CuGa3As2Te2 (P-4m2) by r²SCAN => binding energy of a hydrogen-like donor 2.9 meV, orbital radius of a hydrogen-like donor 172.9 Å, static permittivity that screens a point charge 14.5
Ca4IrO6 (R-3c) by r2SCAN+rVV10 => density 5.38 g/cm³, energy above competing phases 28 meV/atom, cohesive energy 5.70 eV/atom
NaCaBN2 (Pnma) by the study of doping limits (r2SCAN, against HSE06's band edges) => p-type doping limit above the valence-band top 1.30 eV, n-type doping limit below the conduction-band bottom 0.25 eV, higher doping limit 1.30 eV
Ag40Au15Al (P1) by r²SCAN => shear modulus 31 GPa, Young's modulus 85 GPa